Computed values

formula & method & remark & ρ [g/cm^3] & elastic modulus (E) [GPa] & average cation coordination number & average bond length d$_{avg}$ [angstrom] & ΔE$_f$ [eV atom⁻¹] \\
\hline
amorphous In38Zn36Ga26 oxide & r²SCAN+rVV10 & a learned potential made the glass & 6.064 & 109 & 4.86 & 2.042 & -1.77 \\